Calculated properties

Ga3Pd12Ta (P4/mmm, No. 123) | r2SCAN | interband imaginary permittivity ε″ at 3 eV: 17 | interband imaginary permittivity ε″ at 5 eV: 6.3
K2PbSe4Zn2 (C2/m, No. 12) | r²SCAN+rVV10 | b-axis hole mass mh,b: 0.46 m_0 | hole effective mass along c: 0.75 m_0 | effective hole mass mh along the reciprocal axis a*: 13 m_0
ordered Ba0.8Ca0.2F2 (I4/m, No. 87) | r2SCAN | average volume per atom: 18.4 A^3/atom
Rb3Np3SnS8 (R-3m) | r²SCAN+rVV10 | formation energy relative to the convex hull: 39 meV/atom | cohesion energy: 4.66 eV/atom | volumetric mass density: 5.03 g cm⁻³
As3GaLa2Ni4 (P-4m2, No. 115) | HSE06 | calculated VBM–CBM gap: 0.00 eV
Ba2MgO6Pt (Fm-3m, No. 225) | r2SCAN | solar absorptance αs (opaque): 78 % | luminous transmittance of a 10 nm thick film: 85 % | mean imaginary part of the interband dielectric function from 800 to 2500 nm: 4.8
Hf4CS5 (C2/m) | r2SCAN | zz component of the C electric-field-gradient tensor in its principal axis system: -0.52 ×10²¹ V/m² | electric field gradient asymmetry η at the carbon nucleus: 0.21
F3ORe (P42/mnm, No. 136) | r²SCAN+rVV10 | formation energy from the elements: -2.17 eV/atom